Within DFT-r2SCAN, Pt5Pd2Zr (space group Fmmm) is found to have an unscreened free-electron (Drude) plasma energy of 4.08 eV, an unscreened plasma energy (minimum over polarisation directions) of 3.79 eV, a quasi-static Q_LSPR (−ε_1/ε_2) at 633 nm of 0.31, a total solar absorptance of an opaque surface of 31 %, a visible light transmittance of a 10 nm film of 13 % and a bandwidth of hyperbolic dispersion of 0.00 eV.
In3MgCa4 (space group R-3m) was studied in DFT-r2SCAN, where its unscreened free-electron (Drude) plasma energy equals 4.30 eV, its quasi-static Q_LSPR (−ε_1/ε_2) at 633 nm equals 0.29, its total solar absorptance of an opaque surface equals 35 %, its visible light transmittance of a 10 nm film equals 29 % and its absorptive part ε_2 of the interband dielectric function averaged from 800 to 2500 nm equals 21.
Within DFT-r2SCAN, AlCu2Sr (space group P63/mmc) is found to have an unscreened free-electron (Drude) plasma energy of 5.71 eV, an unscreened plasma energy (minimum over polarisation directions) of 2.77 eV, a lowest bulk plasmon energy of 3.18 eV, a photon-energy span of the clear window above the plasmon of 0.00 eV, a quasi-static Q_LSPR (−ε_1/ε_2) at 633 nm of 1.0 and a total solar absorptance of an opaque surface of 33 %.
Within r²SCAN+rVV10, InPa2Sb3 (space group P-4m2) is found to have an unscreened free-electron (Drude) plasma energy of 1.51 eV, an unscreened plasma energy (minimum over polarisation directions) of 1.36 eV, a lowest bulk plasmon energy of 15.78 eV, a total solar absorptance of an opaque surface of 48 %, a visible light transmittance of a 10 nm film of 23 % and a bandwidth of hyperbolic dispersion of 0.00 eV.
Within DFT-r2SCAN, Au8Cu3 (space group C2/m) is found to have an unscreened free-electron (Drude) plasma energy of 7.95 eV, an unscreened plasma energy (minimum over polarisation directions) of 7.41 eV, a quasi-static Q_LSPR (−ε_1/ε_2) at 633 nm of 1.3, a total solar absorptance of an opaque surface of 22 %, a visible light transmittance of a 10 nm film of 44 % and a bandwidth of hyperbolic dispersion of 0.00 eV.
Al2Pt8Si (space group C2/m) was studied in DFT-r2SCAN, where its unscreened free-electron (Drude) plasma energy equals 3.73 eV, its unscreened plasma energy (minimum over polarisation directions) equals 2.90 eV, its lowest bulk plasmon energy equals 21.93 eV, its quasi-static Q_LSPR (−ε_1/ε_2) at 633 nm equals 0.14, its total solar absorptance of an opaque surface equals 38 % and its visible light transmittance of a 10 nm film equals 22 %.
Zn3MgCa3 (space group C2/m) was studied in DFT-r2SCAN, where its unscreened free-electron (Drude) plasma energy equals 4.06 eV, its unscreened plasma energy (minimum over polarisation directions) equals 3.38 eV, its lowest bulk plasmon energy equals 10.71 eV, its quasi-static Q_LSPR (−ε_1/ε_2) at 633 nm equals 1.7, its total solar absorptance of an opaque surface equals 22 % and its visible light transmittance of a 10 nm film equals 46 %.
Within DFT-r2SCAN, SrCu2In5 (space group Immm) is found to have an unscreened free-electron (Drude) plasma energy of 4.99 eV, an unscreened plasma energy (minimum over polarisation directions) of 4.33 eV, a lowest bulk plasmon energy of 11.42 eV, a quasi-static Q_LSPR (−ε_1/ε_2) at 633 nm of 0.64, a total solar absorptance of an opaque surface of 30 % and a visible light transmittance of a 10 nm film of 16 %.
Within r²SCAN+rVV10, AgSb5 (space group Cmmm) is found to have an unscreened free-electron (Drude) plasma energy of 7.72 eV, an unscreened plasma energy (minimum over polarisation directions) of 7.42 eV, a lowest bulk plasmon energy of 15.09 eV, a quasi-static Q_LSPR (−ε_1/ε_2) at 633 nm of 1.2, a total solar absorptance of an opaque surface of 17 % and a visible light transmittance of a 10 nm film of 14 %.
Within DFT-r2SCAN, Pd4Pt4Ga (space group I4/mmm) is found to have an unscreened free-electron (Drude) plasma energy of 5.87 eV, an unscreened plasma energy (minimum over polarisation directions) of 5.63 eV, a quasi-static Q_LSPR (−ε_1/ε_2) at 633 nm of 0.89, a total solar absorptance of an opaque surface of 25 %, a visible light transmittance of a 10 nm film of 22 % and a bandwidth of hyperbolic dispersion of 0.00 eV.
Within DFT-r2SCAN, Cu2Ca (space group Imma) is found to have an unscreened free-electron (Drude) plasma energy of 5.07 eV, an unscreened plasma energy (minimum over polarisation directions) of 4.55 eV, a lowest bulk plasmon energy of 7.57 eV, a quasi-static Q_LSPR (−ε_1/ε_2) at 633 nm of 0.56, a total solar absorptance of an opaque surface of 34 % and a visible light transmittance of a 10 nm film of 32 %.
PdIrHfMg (space group F-43m) was studied in DFT-r2SCAN, where its unscreened free-electron (Drude) plasma energy equals 5.86 eV, its lowest bulk plasmon energy equals 13.61 eV, its quasi-static Q_LSPR (−ε_1/ε_2) at 633 nm equals 0.75, its total solar absorptance of an opaque surface equals 37 %, its visible light transmittance of a 10 nm film equals 48 % and its absorptive part ε_2 of the interband dielectric function averaged from 800 to 2500 nm equals 35.